{"formula": "cubic ruthenium monosilicide", "sg": "Pm-3m, #221", "case": "substitutional lithium impurity at the silicon site", "xc": "optB86b-vdW on r2SCAN geometries", "remark": "not checked against measurements; may not be converged with the cell's size", "Li impurity formation energy, referenced to bulk Li and bulk Si [eV]": -0.70}
{"formula": "tetragonal niobium trialuminide", "sg": "I4/mmm, #139", "case": "substitutional cadmium impurity at the niobium site", "xc": "optB86b-vdW on r2SCAN geometries", "remark": "not checked against measurements", "Cd impurity formation energy, referenced to bulk Cd and bulk Nb [eV]": 3.34}
{"formula": "orthorhombic dinickel silicide", "sg": "Pnma, #62", "case": "iron interstitial defect", "xc": "r²SCAN", "remark": "not checked against measurements; it pushes an atom of Ni off its site", "E_sol(Fe) vs. bulk Fe [eV]": 3.75}
{"formula": "W interstitial in a-GeS₂", "case": "charge +2, Fermi level at mid-gap, mean over cells' lowest sites", "xc": "r²SCAN", "remark": "not checked against measurements; a learned potential made the glass; the guest binds to a flaw of the glass in some cells", "solution energy with bulk tungsten as the reference state [eV]": 0.42, "insertion energy relative to an isolated W atom [eV]": -7.50}
{"formula": "tetragonal Al₃Ru₂", "sg": "I4/mmm, #139", "case": "substitutional titanium impurity at the aluminum site, the lowest of the inequivalent sites", "xc": "PBEsol on r2SCAN geometries", "remark": "not checked against measurements", "Ti impurity formation energy, referenced to bulk Ti and bulk Al [eV]": -0.45}
{"formula": "Pd2Si", "sg": "P-62m", "case": "Ta on Pd's site, the lowest of the inequivalent sites", "xc": "PBEsol on r2SCAN geometries", "remark": "not checked against measurements", "Ta impurity formation energy, referenced to bulk Ta and bulk Pd [eV]": 1.23}
{"formula": "amorphous-phase As₂Se₃", "case": "one H2O molecule, at one cell's lowest site, centred 2.62 Å from the nearest atom of the undisturbed glass, closest contact H to Se 2.44 Å", "xc": "r2SCAN on r2SCAN+rVV10 geometries", "remark": "not checked against measurements; a learned potential made the glass", "E(host + dissolved gas) − E(host) − E(free gas) [eV]": -0.32}
{"formula": "tetragonal iridium(IV) oxide", "sg": "P4₂/mnm, #136", "case": "substitutional iron impurity at the oxygen site, rich limits set by the pure elements or spontaneous vacancies, ignoring other compounds", "xc": "PBEsol on r2SCAN geometries", "remark": "not checked against measurements", "Fe impurity formation energy in the Ir-rich limit, referenced to bulk Fe [eV]": 3.38, "Fe impurity formation energy in the O-rich limit, referenced to bulk Fe [eV]": 4.71}
{"formula": "hexagonal rhenium", "sg": "P6₃/mmc, #194", "case": "substitutional yttrium dopant", "xc": "r²SCAN", "remark": "not checked against measurements; may not be converged with the cell's size", "E_sol(Y) vs. bulk Y [eV]": 2.89}
{"formula": "hexagonal tungsten monocarbide", "sg": "P-6m2, #187", "case": "boron trapped by the tungsten vacancy, B next to 2 C, including the vacancy's formation, B taken from α-rhombohedral B, removed W referred to the pure element", "xc": "r2SCAN+rVV10 on rescaled r2SCAN geometries", "remark": "not checked against measurements", "solution energy E_sol excluding zero-point energy [eV]": 5.55}
{"formula": "trigonal niobium subnitride", "sg": "P-31m, #162", "case": "palladium interstitial defect", "xc": "RPBE on r2SCAN geometries", "remark": "not checked against measurements; a lower, disordered structure isn't counted", "E_sol(Pd) vs. bulk Pd [eV]": 5.36}
{"formula": "an extra Zn atom in amorphous Zr2Al2O7", "case": "charge +1, Fermi level at mid-gap, mean over cells' lowest sites", "xc": "HSE06 on r2SCAN geometries", "remark": "not checked against measurements; a learned potential made the glass; charge or spin leaves the guest in some cells", "insertion energy relative to an isolated Zn atom [eV]": -0.05}